First-principles data

According to HSE06 hybrid DFT, KCuTe (P4/nmm, no. 129) has a calculated minimum vertical gap between the valence and conduction bands of 1.81 eV and a calculated band gap including spin-orbit coupling of 1.60 eV.
At the r2SCAN meta-GGA level, the AuGaTe (0001) surface (P-3m1, no. 164) shows a surface energy per unit area of 0.03 J/m^2.
At the r2SCAN meta-GGA level, La13Ga2 (P-1, no. 2) shows a K0 of 23 GPa.
According to r2SCAN+rVV10, LaSc2Te4 (Cmcm, no. 63) has a total magnetic moment per atom of 0.00 Bohr magnetons per atom.
At the HSE06 hybrid DFT level, HgAs2O6 (P-31m, no. 162) shows a calculated energy band gap of 2.60 eV.
At the HSE06 hybrid DFT level, PtSiSb (Pbca) shows a calculated minimum vertical gap between the valence and conduction bands of 0.58 eV and a calculated band gap including spin-orbit coupling of 0.40 eV.
According to G₀W₀@r2SCAN, Ga2Sn2O7 (P21/c, no. 14) has a calculated G0W0 band gap of 3.88 eV.
At the r2SCAN meta-GGA level, RhAuSn2 (P-3m1) shows a ρ_calc of 10.80 g/cm³, an energy above the lowest-energy combination of other phases of -21 meV/atom, a crystal binding energy relative to isolated atoms of 4.18 eV per atom and a density of states at the Fermi level of 0.40 per eV per atom.
According to r2SCAN+rVV10, Bi2InTe4 (R-3m) has an enthalpy of formation of -0.28 eV per atom.
At the r2SCAN+rVV10 level, Li4MgAl (P3m1, no. 156) shows a K0 of 26 GPa.
According to r2SCAN meta-GGA, ThTaC2 (Pnma, no. 62) has a ρ_calc of 12.12 g/cm³, an energy above the lowest-energy combination of other phases of -46 meV/atom, a crystal binding energy relative to isolated atoms of 7.88 eV per atom and a density of states at the Fermi level of 0.31 per eV per atom.
According to r2SCAN, from the Fermi surface, Nb2W3Mo2 (R-3m) has a ⟨ħω_p⟩ of 6.51 eV.
At the r2SCAN meta-GGA level, Sc3Ni4Si4 (Immm, no. 71) shows a ρ_calc of 5.16 g/cm³, an energy above the lowest-energy combination of other phases of -1 meV/atom, a crystal binding energy relative to isolated atoms of 5.34 eV per atom and a density of states at the Fermi level of 0.42 per eV per atom.
According to r2SCAN meta-GGA, Ti7P4 (C2/m, no. 12) has a cell volume per atom of 14.8 A^3/atom.
According to r2SCAN meta-GGA, a magnesium interstitial in D03 Ta3W (Fm-3m, no. 225) has a binding energy Eb of one inserted Mg atom of -7.47 eV, an insertion voltage for a single Mg atom of -3.73 V, a relaxation volume of one Mg interstitial of 25.4 Å3 and a change in total magnetization of the cell upon insertion of one Mg atom of 0.00 μ_B.
According to r2SCAN, averaged at 300 K, over all directions, KLaSiS4 (P21, no. 4) has an average hole effective mass of 1.04 m0.